Calculated properties

DFT (r2SCAN) run on trigonal Ba2CaSb2 in P-3m1, no. 164, constrained to the Ba2SrSb2 lattice finished: Hill shear modulus = 6.46 GPa, E_Hill = 17.84 GPa, C11 = 35.74 GPa, C12 = 26.36 GPa, C13 = 14.00 GPa
SevenNet-l3i5 (machine-learned potential) run on trigonal AgNi3Au3In3 in P3m1, no. 156 finished: wavenumber of the lowest-lying optical phonon at the Brillouin zone centre (negative if imaginary) = 33.80 cm⁻¹
EAM (force field) run on orthorhombic CoCu2Pt2Pd4 in Imm2, no. 44 finished: Hill shear modulus = 61.58 GPa, E_Hill = 167.9 GPa, Poisson's ratio from the Hill-averaged bulk and shear moduli = 0.363, longitudinal sound velocity vl (polycrystalline) = 4.593 km s⁻¹, transverse wave speed cT in a polycrystalline solid = 2.128 km s⁻¹, elastic-constant Debye temperature TD = 299.0 K
DFT (r2SCAN) run on monoclinic Ag7AuGa2Sb in Cm, no. 8 finished: calculated band gap Eg = 0.00 eV
EAM (force field) run on Ti3Fe2Pd in P4/mmm finished: C44 = 89.68 GPa, Poisson's ratio from the Hill-averaged bulk and shear moduli = 0.370, longitudinal sound velocity vl (polycrystalline) = 5.301 km s⁻¹, transverse wave speed cT in a polycrystalline solid = 2.407 km s⁻¹, elastic-constant Debye temperature TD = 328.1 K
DFT (r2SCAN) run on tetragonal Ru3CoNiCu5 in P4mm, no. 99, pressurized to 8 GPa finished: DOS near EF (about ±0.2 eV) = 0.764 states/eV per atom, spin polarization around the Fermi energy = 4.23 %, maximum local spin moment = 1.987 μB
hybrid DFT (HSE06) run on Ca4N2Se in Cmcm finished: calculated band gap Eg = 1.76 eV
PET-OMat-S (machine-learned potential) run on CaZn2O3 in Pmmn finished: compression modulus = 109 GPa
hybrid DFT (HSE06) run on cubic MgZnPt6 in Fm-3m, no. 225 finished: volume per atom = 14.9 Å3/atom
DFT (PBEsol) run on cubic Sc6HfGeN in F-43m, no. 216 finished: calculated band gap Eg = 0.00 eV
DFT (PBEsol) run on cubic CoPt7 in Fm-3m, no. 225, AFM, alternating (111) planes finished: DOS near EF (about ±0.4 eV) = 1.422 states/eV per atom, maximum local spin moment = 2.043 μB
DFT (PBEsol) run on orthorhombic NaKSe in Cmme, no. 67 finished: D_calc = 2.286 g/cm3, mean nearest-neighbour distance = 2.995 Å, lattice parameter along the a axis = 7.063 Å, cell length b = 7.734 Å, unit-cell edge length c = 7.503 Å, average of the 2 shortest interatomic distances from the K site = 3.034 Å